{"formula": "Fr2NaH3", "sg": "I4/mmm", "xc": "HSE06 hybrid DFT", "theoretical smallest direct gap [eV]": 3.481}
{"formula": "PbS2", "sg": "I4/mcm", "case": "uniaxial strain ε = +1.2% along [100]", "xc": "HSE06 hybrid DFT", "theoretical smallest direct gap [eV]": 1.393, "energy relative to the unstrained cell [meV/atom]": 0.398, "uniaxial stress, positive in tension [GPa]": 0.448}
{"formula": "PtAuIn2", "sg": "P-3m1", "xc": "r2SCAN meta-GGA", "energy of formation [eV per atom]": -0.47}
{"formula": "ScInN2", "sg": "P2/m", "xc": "r2SCAN meta-GGA", "theoretical band gap [eV]": 1.97}
{"formula": "Ti2PtNiSi2", "sg": "Pmn21", "xc": "MACE-MPA-0 (machine-learned potential)", "bulk modulus [GPa]": 175}
{"formula": "Ba4Hf3O10", "sg": "I4/mmm", "xc": "DFT (PBEsol)", "remark": "without LO-TO splitting", "top optical phonon [cm⁻¹]": 709}
{"formula": "MgB2GeN4", "sg": "I-42m", "xc": "HSE06 hybrid DFT", "theoretical smallest direct gap [eV]": 4.506}
{"formula": "LuBi3O4Br4", "sg": "I4mm", "xc": "rVV10", "volume [Å³ per atom]": 21.3}
{"formula": "CrHfAs2", "sg": "P-3m1", "xc": "HSE06 hybrid DFT", "energy of formation [eV per atom]": -0.80}
{"formula": "HfTaSi", "sg": "Ima2", "xc": "HSE06 hybrid DFT", "theoretical band gap [eV]": 0.00}
{"formula": "NbRh3", "sg": "Pm-3m", "xc": "DFT-LDA", "lowest optical phonon at the zone centre (negative if imaginary) [cm⁻¹]": 162.8}
{"formula": "TiSn3Se8", "sg": "P2/m", "case": "uniaxial strain ε = +1.2% along [100]", "xc": "rVV10", "lowest optical phonon at the zone centre (negative if imaginary) [cm⁻¹]": -76.48}
{"formula": "Zr2N2O", "sg": "I4/mmm", "xc": "DFT (PBEsol)", "volume [Å³ per atom]": 17.5}
{"formula": "Ba2ZnTe2F2", "sg": "P-4m2", "case": "strained +1.12% in shear between [001] and [100]", "xc": "r2SCAN meta-GGA", "energy relative to the unstrained cell [meV/atom]": 0.323, "shear stress [GPa]": 0.345}
{"formula": "Ta2WCN2", "sg": "Cm", "xc": "DFT (PBEsol)", "density of states within about 0.2 eV of the Fermi level [states/eV per atom]": 0.083, "shear modulus (Hill average) [GPa]": 261.8, "Young's modulus (Hill average) [GPa]": 636.2, "resistivity times mean free path, ρλ (mean over directions) [10⁻¹⁶ Ω m²]": 81.03, "Poisson's ratio (Hill average)": 0.215, "longitudinal speed of sound in a polycrystal [km/s]": 6.852}
{"formula": "CsO2Cl", "sg": "C2/c", "xc": "DFT (PBEsol)", "remark": "doubtful", "volume [Å³ per atom]": 27.1}